With r2SCAN meta-GGA, we obtain for the interface between crystalline NbZrC2 and Al2O3, interfacial oxygen 2 nm⁻² (remark: a learned potential made the glass) a work function of the parted electrode of 4.544 eV and a unrelaxed work of separation of 3.111 J/m².
Calculations on the interface between Ni3Al and HfO2 with r2SCAN meta-GGA (remark: a learned potential made the glass; this method failed a lab check: effective work function on HfO₂) yield an effective work function of 4.020 eV.
With r²SCAN+rVV10 with HSE06 band edges, we obtain for a film of orthorhombic CsS(011) on orthorhombic MgB7(001) a valence offset (film less substrate) of 0.93 eV and a conduction offset (film less substrate) of 1.48 eV.
Calculations on a Rh contact to AlAs(110) with r²SCAN with HSE06 band edges (remark: this method failed a lab check: a barrier's change between two contacts on one III–V crystal; this method failed a lab check: a barrier's change between two nitrides or other such compounds on Si or Ge) yield an electron barrier of 0.92 eV and a hole barrier of 1.07 eV.